Computed values

Crystal	Space group	Case	Functional	Remark	Result
clean Ru(0001) surface	-	gain peak (mostly the N-H stretch of NH bonded to N and two Ru) in the infrared difference spectrum (after less before, reacting groups only, field normal to the surface, 20 cm-1 line width) of the step N2H4 → NHNH2* + H* (N2H4 dissociates at a bond to H), 1.0 nm² cell	r²SCAN+rVV10	not checked against measurements; the product may have lower forms	increase in IIR per cell, reported as one line of the same peak amplitude 1.8 km/mol
Ruddlesden-Popper Sr4Ti3O10 with 4 Pb for Sr in 2 formula units	-	lowest arrangement found, stress-free, space group P1, the ideal Ruddlesden-Popper cell's axes a ≤ b, single domain at 0 K and fixed strain	PBEsol	the same calculation in r2SCAN+rVV10 missed its lab check; the cell is polar, so this may be a frozen ferroelectric's response	directionally averaged static relative permittivity εr 117; static relative permittivity along the a axis 160; static dielectric constant along b 42.2; c-axis static κ 148
AlH2Br adsorbed on Al-terminated D023-ZrAl3(110)	-	-	optB88-vdW//rev-vdW-DF2	the same calculation in rev-vdW-DF2 missed its lab check	adsorption energy, with more negative values meaning stronger binding -2.15 eV; formation energy referenced to solid Al and gas-phase HBr and H2 -2.53 eV
alpha-Al2O3	-	C-Si pair (C_O–Si_Al), charge +2, spin 1/2, about C1 symmetry, nucleus: O with 4 Al at 1.83 to 1.99 Å, 2.51 Å from the atom with the most spin	PBEsol on HSE06 geometries	-	¹⁷O Fermi contact term -14.2 MHz; A_dip(¹⁷O) (A∥ = A_iso + 2A_dip) -10.5 MHz; oxygen-17 quadrupole coupling constant (QCC) 2.20 MHz; integrated spin magnetization in the atom's Voronoi volume 0.064 electrons
monoclinic ZrO2	P21/c	Sc on Zr's site next to Ta on Zr's site, charge +1, spin 1/2, about C1 symmetry, nucleus: O with 3 Zr at 2.06 to 2.16 Å, 2.75 Å from the atom with the most spin	DD-PBE0 on HSE06 geometries	-	¹⁷O Fermi contact term -5.61 MHz; A_dip(¹⁷O) (A∥ = A_iso + 2A_dip) -6.81 MHz; oxygen-17 quadrupole coupling constant (QCC) 0.70 MHz; integrated spin magnetization in the atom's Voronoi volume 0.039 electrons
gas-phase dissociative electron attachment e⁻ + Co(CO)2(NO)(py) → Co(CO)(NO)(py)⁻ + CO	-	py: pyridine	B2GP-PLYP-D3(BJ)//ωB97X-D3(BJ)	not checked against measurements; the double hybrid and the other functionals disagree	thermochemical threshold Eth(0 K) 1.31 eV
Al3Ir	No. 194	Na3As-type structure, in tension along [10-10], other stresses relaxed	r2SCAN	-	minimum eigenvalue of the acoustic tensor at 12.5% tensile strain 30.3 GPa
amorphous In-Ga-Zn-O (In:Ga:Zn = 3:2:1)	-	O atom (of a hydroxyl; neighbours In at 2.26 Å (which has 6 O), In at 2.28 Å (7 O), In at 2.39 Å (6 O), In at 2.54 Å (6 O); H at 0.981 Å; 0.98 Å from the defect) at interstitial H (charge +1; as a hydroxyl; nearest metals In at 2.6 Å, In at 2.7 Å, In at 2.7 Å, Ga at 2.8 Å and In at 3.0 Å), 1 eV broadening, energy scale calibrated to ZnO's measured peak	r²SCAN with a full core hole	not checked against measurements; a learned potential made the glass	X-ray absorption cross-section σ at O K-edge peak 1 of 3 1.19 Mb; maximum cross-section σ_max of O K-edge absorption peak 2 of 3 0.97 Mb; σ_abs at the 3rd of 3 O K-edge peaks 0.32 Mb
tetragonal O3SrTi	No. 140	Co substituting for Ti (Co_Ti), net spin 3 μB at charge 0 and 4 μB at charge -1, in a metastable form at charge 0	DD-r²SCAN	depends on the cell's size; may include a distortion of the host itself; such values missed their lab check	effective vibrational energy ħΩ of the charge 0 state along the 0/-1 configuration coordinate 36 meV; energy released on relaxing charge state -1 from the equilibrium geometry of charge state 0 to its own 1.31 eV; electron–phonon coupling strength (Huang–Rhys factor) in charge state -1, from the geometry of charge state 0 31; effective vibrational energy ħΩ of the charge -1 state along the 0/-1 configuration coordinate 36 meV; full width at half maximum of the emission band at 0 K for electron capture at charge 0 0.57 eV
amorphous indium-gallium oxide (1:5 In:Ga)	-	O atom (bonded to 1 In and 2 Ga; 2.62 Å from the defect) at interstitial H (charge -1; as a hydroxyl; nearest metals Ga at 2.6 Å, Ga at 2.6 Å, Ga at 2.7 Å, Ga at 2.8 Å and Ga at 3.0 Å)	LAK on r²SCAN geometries	such values missed their lab check; a learned potential made the glass; metals trap two of the electrons, and in HSE06 such forms are almost never as stable as charge +1; includes a lasting rearrangement of the glass; the sign means little, as η is near 1	¹⁷O NMR quadrupolar coupling parameter C_Q -4.75 MHz
vacant N site near the interface of Si3N4 on both polar faces of Al0.25Ga0.75N	-	5.0 Å into the amorphous Si3N4 from interface 1, the metal face, (0001), of Al0.25Ga0.75N against Si3N4, at a site bonded to 3 Si	r2SCAN	one site in one model; includes a wider rearrangement of the stack; the carrier is trapped on other atoms nearby; the same calculation in HSE06 missed its lab check	effective Hubbard correlation energy U of the defect at charge +1 1.72 eV
β-Si3N4(0001) with NH2 and NH coverages of 6.0 and 6.0 nm⁻²	-	band of the antisymmetric N-H stretch of hydrogen-bonded NH2 bonded to Si (one mode per cell) at the reacting site after the step Ru(chd)(CO)3 → Ru(chd)(CO)2* + CO (chd = 1,3-cyclohexadiene), 1.5 nm² cell	PBEsol	the product may have lower forms	average bond length for the stretching mode 1.020 Å
amino-functionalized (001) facet of monoclinic-phase HfO2, carrying 3.8 NH2 bridges and 3.8 OH bridges per nm²	-	F atom (bonded to B; accepting an H bond from N, accepting an H bond from O) of intact adsorbed BF3, coverage 0.95 per nm²	HSE06 ΔSCF on r²SCAN+rVV10 geometries	its lab check passed, but had no case like this; the surface is metastable, as it has a lower form	F 1s core-level binding energy (CLBE, from the surface's pre-adsorption vacuum level, aligned to one measured peak) 690.63 eV
H_i in the interface region of Al2O3 on As-terminated GaAs(001)	-	1.0 Å into the GaAs from interface 2, the lower As-terminated (001) face of GaAs against Al2O3, bonded to 1 As at charge +1, bonded to 1 As at charge -1	HSE06	one site in one model	net spin magnetic moment in charge state +1 0.00 μB; distance from the H atom to its nearest bonded neighbor, As, in the +1 charge state 1.533 Å; intrinsic atomic orbital (IAO) partial charge of H in charge state +1 -0.03 e
thermal ALD of Cu on Cu(111) from [Cu(Me-amd)]2, then CH3CH(CH3)OH	-	doses: 10 Pa for 2 s then 100 Pa for 10 s, with 5 s purges, Me-amd: N,N'-dimethylacetamidinate	a mean-field microkinetic model on rev-vdW-DF2 (worse than guessing on published processes)	this model missed its lab check; the precursor already loosens a ligand as it lands; the model has no sink for the precursor's carbon, so any that stays limits growth; unlimited, CVD-like growth from an endless supply of gas; not yet steady	net Cu deposition per ALD cycle at 200 °C 140 atoms/nm²
HfO4Zr	No. 7	Mg-W pair (Mg_Hf–W_Hf), polar orthorhombic phase, Hf and Zr in alternate (001) planes, charge +1, spin 1/2, about C1 symmetry, nucleus: Zr with 7 O at 2.02 to 2.28 Å, 2.28 Å from the atom with the most spin	DD-PBE0 on HSE06 geometries	the isotropic part is numerically unsure by about 3 MHz; the isotropic part lacks core polarization	⁹¹Zr isotropic hyperfine coupling constant 9.84 MHz